DFT results

- Ba<sub>2</sub>Mg<sub>17</sub> (R-3m), Ca<sub>Ba</sub>, 1 out of 4: PET-MAD-S 1.6 (machine-learned potential) energy of substitution 0.45 eV
- Au (Im-3m), Be<sub>Au</sub>, 1 out of 32: r2SCAN+SOC energy of substitution 0.25 eV